Simulation summary

1. cation–anion co-doped tetragonal ZrO$_2$ (P42/nmc) with Al on 3.12% of cation sites and F on 1.56% of anion sites, fully relaxed, single Zr$_{31}$AlO$_{63}$F SQS: r2SCAN (remark: the same calculation in r2SCAN+rVV10 missed its lab check) mean static dielectric constant at fixed strain 52.2, smallest eigenvalue of the static ε$_r$ tensor at zero strain change 18.5, median principal value of the static relative permittivity tensor, constant strain 68.0, highest principal static relative permittivity at constant strain 69.9
2. monoclinic ZrO$_2$, space group P21/c, doped with zinc (3.12% of cation sites) and containing 1.56% compensating oxygen vacancies, on a (001) polar-phase template at -2% epitaxial strain, in its own energetically favored orientation, one Zr$_{31}$ZnO$_{63}$ quasirandom configuration: PBEsol (remark: not checked against measurements) mean static dielectric constant at fixed strain 19.5, clamped out-of-plane static dielectric constant with the long axis normal to the film and the 2-fold axis in-plane 16.6, average high-frequency dielectric constant ε$_∞$ 5.29, smallest eigenvalue of the static ε$_r$ tensor at zero strain change 16.4, median principal value of the static relative permittivity tensor, constant strain 20.5, highest principal static relative permittivity at constant strain 21.6
3. polar orthorhombic (Pca21) Hf0.5Zr0.5O2 with Al on 6.25% of the cation sites, Ga on 6.25% of the cation sites and compensating vacancies on 3.12% of the O sites, stress-free, one quasi-random Hf14Zr14Al2Ga2O62 cell: r2SCAN (remark: the polar phase is strongly distorted) mean static dielectric constant at fixed strain 24.4, low-frequency dielectric constant along [100], the long axis, at constant strain 20.1, clamped static relative permittivity along b 25.7, static dielectric constant parallel to the polarization axis c at constant strain 27.5
4. K/Ta co-substituted Sr$_2$TiO$_4$ (Ruddlesden-Popper phase, 2 K replacing Sr and 2 Ta replacing Ti in 4 f.u.), lowest arrangement found, stress-free, space group P4mm, the ideal Ruddlesden-Popper cell's axes a ≤ b, single domain at 0 K and fixed strain: LDA (remark: the same calculation in r2SCAN+rVV10 missed its lab check; a very soft mode makes the permittivity uncertain along one axis; functionals disagree on whether it's polar; the cell is polar, so this may be a frozen ferroelectric's response; its symmetry isn't settled) average static dielectric constant 214, ε$_s$ along a 314, ε$_b$(0) 314, c-axis static κ 13.7
5. rutile-type TiO$_2$ with 1 substitutional Sr on the Ti sublattice and 2 interstitial H per 16-formula-unit cell, lowest-energy configuration found, relaxed to zero stress, space group P1, ideal rutile axes with a ≤ b, single domain at 0 K and constant strain: PBEsol (remark: the same calculation in r2SCAN+rVV10 missed its lab check; the rutile cell can't hold a distortion that may lower it; undoped rutile TiO2 comes out much too soft) average static dielectric constant 136, ε$_s$ along a 117, ε$_b$(0) 108, c-axis static κ 183
6. monoclinic Hf$_{0.5}$Zr$_{0.5}$O$_2$, space group P21/c, doped with strontium (3.12% of cation sites) and containing 1.56% compensating oxygen vacancies, on a (111) polar-phase template at +2% epitaxial strain, in its own energetically favored orientation, one Zr$_{16}$Hf$_{15}$SrO$_{63}$ quasirandom configuration: r2SCAN+rVV10 (remark: not checked against measurements) mean static dielectric constant at fixed strain 19.8, static κ normal to the film at fixed strain, with the long axis about 55° and the 2-fold axis about 55° off the film normal and the normal in the obtuse angle 20.9, average high-frequency dielectric constant ε$_∞$ 4.82, smallest eigenvalue of the static ε$_r$ tensor at zero strain change 16.9, median principal value of the static relative permittivity tensor, constant strain 20.9, highest principal static relative permittivity at constant strain 21.6
7. o-ZrO$_2$ (Pca2₁, polar), (011) film, ε$_{xx}$ = ε$_{yy}$ = +2%: r2SCAN+rVV10 (remark: not checked against measurements) mean static dielectric constant at fixed strain 27.4, κ along the surface normal of the film (static, fixed strain) 28.8, average high-frequency dielectric constant ε$_∞$ 5.05, low-frequency dielectric constant along [100], the long axis, at constant strain 22.6, clamped static relative permittivity along b 29.1, static dielectric constant parallel to the polarization axis c at constant strain 30.3
8. tetragonal (P42/nmc) Hf0.5Zr0.5O2 with Y on 6.25% of the cation sites, Ge on 3.12% of the cation sites and compensating vacancies on 1.56% of the O sites, stress-free, one quasi-random Zr15Hf14Y2GeO63 cell: r2SCAN (remark: the same calculation in r2SCAN+rVV10 missed its lab check) mean static dielectric constant at fixed strain 39.0, smallest eigenvalue of the static ε$_r$ tensor at zero strain change 20.2, median principal value of the static relative permittivity tensor, constant strain 46.3, highest principal static relative permittivity at constant strain 50.5
9. polar orthorhombic ZrO$_2$ (space group Pca2_1) with 6.25% of the cations replaced by Y and 6.25% by Nb, fully relaxed, single Zr$_{28}$Y$_2$Nb$_2$O$_{64}$ SQS: PBEsol mean static dielectric constant at fixed strain 27.4, low-frequency dielectric constant along [100], the long axis, at constant strain 23.4, clamped static relative permittivity along b 30.1, static dielectric constant parallel to the polarization axis c at constant strain 28.6
10. SrTiO$_3$–SrHfO$_3$ perovskite superlattice with (111) orientation, 2 and 2 cation planes in turn, stress-free, space group Pc, pseudocubic axes a ≤ b ≤ c, single domain at 0 K and fixed strain: r2SCAN+rVV10 with PBEsol's Born charges and ε∞ (remark: this method missed its lab check; omits the quantum motion that keeps real SrTiO3 non-polar) average static dielectric constant 91.0, static dielectric constant perpendicular to the layers 59.2, ε$_s$ along a 89.5, ε$_b$(0) 91.8, c-axis static κ 91.8
11. monoclinic HfO$_2$, space group P21/c, doped with gadolinium (6.25% of cation sites) and containing 1.56% compensating oxygen vacancies, on a (001) polar-phase template at -1% epitaxial strain, in its own energetically favored orientation, one Hf$_{30}$Gd$_2$O$_{63}$ quasirandom configuration: LDA (remark: not checked against measurements) mean static dielectric constant at fixed strain 16.8, clamped out-of-plane static dielectric constant with the long axis normal to the film and the 2-fold axis in-plane 14.5, average high-frequency dielectric constant ε$_∞$ 4.95, smallest eigenvalue of the static ε$_r$ tensor at zero strain change 14.2, median principal value of the static relative permittivity tensor, constant strain 17.6, highest principal static relative permittivity at constant strain 18.5
12. o-HfO$_2$ (Pca2₁, polar), (111) film, ε$_{xx}$ = ε$_{yy}$ = -2%: PBEsol (remark: not checked against measurements) mean static dielectric constant at fixed strain 21.1, κ along the surface normal of the film (static, fixed strain) 22.6, average high-frequency dielectric constant ε$_∞$ 5.15, low-frequency dielectric constant along [100], the long axis, at constant strain 18.9, clamped static relative permittivity along b 23.1, static dielectric constant parallel to the polarization axis c at constant strain 21.4
13. ZrO$_2$:Dy (Pca2₁, 6.25% cation-site substitution, 1.56% of O sites vacant for charge balance), fully relaxed, single Zr$_{30}$Dy$_2$O$_{63}$ SQS: r2SCAN mean static dielectric constant at fixed strain 26.1, low-frequency dielectric constant along [100], the long axis, at constant strain 21.7, clamped static relative permittivity along b 27.5, static dielectric constant parallel to the polarization axis c at constant strain 29.1
14. a (111) superlattice of perovskite SrTiO3 and LaAlO3, 1 and 1 cation planes in turn, stress-free, space group I-4, pseudocubic axes a ≤ b ≤ c, single domain at 0 K and fixed strain: PBEsol (remark: the same calculation in r2SCAN+rVV10 missed its lab check; a very soft mode makes the permittivity uncertain normal to the layers; its symmetry isn't settled; omits the quantum motion that keeps real SrTiO3 non-polar) average static dielectric constant 73.4, static dielectric constant perpendicular to the layers 73.6, ε$_s$ along a 94.0, ε$_b$(0) 94.0, c-axis static κ 32.1
15. thulium-doped tetragonal HfO$_2$ (space group P42/nmc) with Tm on 12.5% of its cation sites and compensating vacancies on 3.12% of its O sites, fully relaxed, single Hf$_{28}$Tm$_4$O$_{62}$ SQS: LDA (remark: the same calculation in r2SCAN+rVV10 missed its lab check; the tetragonal cell is distorted, and is tetragonal only on average; the cell is held, and may deform if free; nearer to cubic than to tetragonal) mean static dielectric constant at fixed strain 29.7, smallest eigenvalue of the static ε$_r$ tensor at zero strain change 24.5, median principal value of the static relative permittivity tensor, constant strain 27.6, highest principal static relative permittivity at constant strain 36.9
16. a (001) superlattice of rutile TiO2 and SiO2, 2 and 1 cation planes in turn, stress-free, space group P21/c, the ideal rutile cell's axes a ≤ b, single domain at 0 K and fixed strain: r2SCAN+rVV10 with PBEsol's Born charges and ε∞ (remark: this method missed its lab check; undoped rutile TiO2 comes out much too soft) average static dielectric constant 59.0, static dielectric constant perpendicular to the layers 52.7, ε$_s$ along a 61.5, ε$_b$(0) 62.8, c-axis static κ 52.7